Calculations on Ti4NbN5 (R-3m) with r2SCAN yield an energy of formation of -1.82 eV per atom.
Calculations on ZrNb2TiSi4 (Pmm2) with PBE yield an energy of formation of -0.45 eV per atom.
Calculations on Cr2CGe MAX phase (P63/mmc) with MACE-MPA-0 (machine-learned potential) yield an energy of formation of -0.12 eV per atom.
In experiments on LiBr (NaCl type, Fm-3m), the formation enthalpy is -83.9 kcal/mol, or -1.82 eV/atom (298 K). With PBE+D3(BJ), we obtain for B2 lithium bromide an energy of formation of -1.56 eV per atom.
With rev-vdW-DF2, we obtain for SnZnO2 (P3m1, no. 156) (remark: doubtful: it includes the strain energy of another functional's geometry) an energy of formation of -1.30 eV per atom.
With r2SCAN, we obtain for NbMoS3Se (P3m1) (remark: doubtful: it includes the strain energy of another functional's geometry) an energy of formation of -0.99 eV per atom.
Calculations on Co3Pd4Sn4 (P3m1) with PBEsol yield an energy of formation of -0.23 eV per atom.
With MACE-MPA-0 (machine-learned potential), we obtain for a sheet of ZrVP2Cl2 an energy of formation of -0.90 eV per atom.
Calculations on K4As3 (Cmcm, no. 63) with PBEsol yield an energy of formation of -0.49 eV per atom.
Calculations on Ga2AlSbAs2 (P3m1) with PBE+D3 (remark: doubtful: it includes the strain energy of another functional's geometry) yield an energy of formation of -0.29 eV per atom.
With PET-OMAD-S (machine-learned potential), we obtain for CdZn3Se2Te2 (Pm) an energy of formation of -0.50 eV per atom.
With PBE, we obtain for Er2Fe2CoSn5 (Ibam, no. 72) an energy of formation of -0.21 eV per atom.
Calculations on Ga5InAs6 (P3m1) with r2SCAN+D3(BJ) (remark: doubtful: it includes the strain energy of another functional's geometry) yield an energy of formation of -0.41 eV per atom.
Calculations on SnZnSeTe (Pm) with revPBE (remark: doubtful: it includes the strain energy of another functional's geometry) yield an energy of formation of -0.29 eV per atom.
With PBE, we obtain for ReVS3Se (P3m1) (remark: doubtful: it includes the strain energy of another functional's geometry) an energy of formation of -0.52 eV per atom.
Calculations on YSc6AlN8 (Pmm2) with PBE yield an energy of formation of -1.72 eV per atom.